1. hydroxylated anatase TiO2 (001) surface, 4.7 terminal OH nm⁻², etch step HF(g) → F (on 1 Ti) + H (on 1 O) (HF splitting its H-F bond, starting over Ti and O), 1.28 nm² surface cell: RPBE//r²SCAN+rVV10 (remark: not checked against measurements; other bonds change too) ΔE of the same dissociation (separated reactants → most stable product found, not necessarily bonded as written) -0.11 eV
2. rutile-type SnO2(110) fluorinated to 4.7 terminal F and 4.7 bridging F per square nanometer, etch step *SnF + HCl(g) → *SnF-Cl + H (on 1 F) (HCl splitting its H-Cl bond), 1.29 nm² surface cell: rev-vdW-DF2//r²SCAN+rVV10 (remark: not checked against measurements; other bonds change too; sensitive to the slab's thickness) ΔE of the same dissociation (separated reactants → most stable product found, not necessarily bonded as written) 1.13 eV
3. fluorinated wurtzite ZnO(0001), with 5.6 bridging F per nm², etch step *ZnF + HCl(g) → *ZnF-Cl + H (on 1 F) (HCl splitting its H-Cl bond), at a site with one O that starts bonded to Zn at 1.94, Zn at 2.01, Zn at 2.04 and Zn at 2.05 Å, 1.08 nm² cell: HSE06-D3(BJ)//r²SCAN+rVV10 (remark: not checked against measurements; other bonds change too; the polar slab has an unscreened field) energy of the same dissociation (from the separated reactants to its lowest product found, which may be bonded otherwise than in the equation) -1.48 eV
4. amorphous HfO2 surface bearing 6.7 OH per square nanometre, etch step HF(g) → F (on 1 Hf) + H (on 1 O) (HF splitting its H-F bond, starting over Hf and O), 1.19 nm² surface cell: RPBE//r²SCAN+rVV10 (remark: not checked against measurements; one patch of a glass that a learned potential made; other bonds change too) ΔE of the same dissociation (separated reactants → most stable product found, not necessarily bonded as written) -0.55 eV
5. GaAs(110), with one OH on each top Ga and one H on each top As, etch step *AsH + HF(g) → F (on 1 Ga) + *AsH-H (HF splitting its H-F bond), 1.35 nm² surface cell: HSE06-D3(BJ)//r²SCAN+rVV10 (remark: not checked against measurements; an adsorbed atom ends beneath the surface; other bonds change too; the surface is metastable, as it has a lower form) ΔE of the same dissociation (separated reactants → most stable product found, not necessarily bonded as written) 0.11 eV
6. clean In0.5Ga0.5As(110), etch step *InCl2 + Cl2(g) → *InCl2-Cl + Cl (on 1 As and 1 In) (Cl2 splitting its Cl-Cl bond; once the site has reacted with 2 Cl2), 1.46 nm² surface cell: r²SCAN+rVV10 (remark: not checked against measurements; the alloy is an ordered stand-in) ΔE of the same dissociation (separated reactants → most stable product found, not necessarily bonded as written) -2.77 eV
7. amorphous InGaZnO4 with 6.9 OH per nm², etch step HCl(g) → Cl (held as an anion, near the surface but with no covalent bond to it) + H (on 1 O) (HCl splitting its H-Cl bond, starting over Ga and O), 1.16 nm² cell: ωB97M-V//r²SCAN+rVV10 (remark: not checked against measurements; one patch of a glass that a learned potential made; other bonds change too; the surface is metastable, as it has a lower form) ΔE of the same dissociation (separated reactants → most stable product found, not necessarily bonded as written) -1.97 eV
8. fluorinated α-Al2O3(0001), with 5.1 terminal F and 5.1 bridging F per nm², etch step *AlF2 + HF(g) → *AlF2-F + H (on 1 O) (HF splitting its H-F bond), 1.37 nm² cell: r²SCAN+rVV10 (remark: not checked against measurements; other bonds change too) energy of the same dissociation (from the separated reactants to its lowest product found, which may be bonded otherwise than in the equation) -0.79 eV
9. bare NiO(100), etch step HF(g) → HF (on 1 Ni) (HF splitting its H-F bond, starting over Ni and O), 1.38 nm² cell: rev-vdW-DF2//r²SCAN+rVV10 (remark: not checked against measurements; no Hubbard U) ΔE of the same dissociation (separated reactants → most stable product found, not necessarily bonded as written) -0.51 eV
10. pristine (001) facet of monoclinic-phase ZrO2, etch step HCl(g) → Cl (on 2 Zr) + H (on 1 O) (HCl splitting its H-Cl bond, starting over Zr and O), 1.07 nm² surface cell: HSE06-D3(BJ)//r²SCAN+rVV10 (remark: not checked against measurements; other bonds change too; the surface is metastable, as it has a lower form) energy of the same dissociation (from the separated reactants to its lowest product found, which may be bonded otherwise than in the equation) -2.87 eV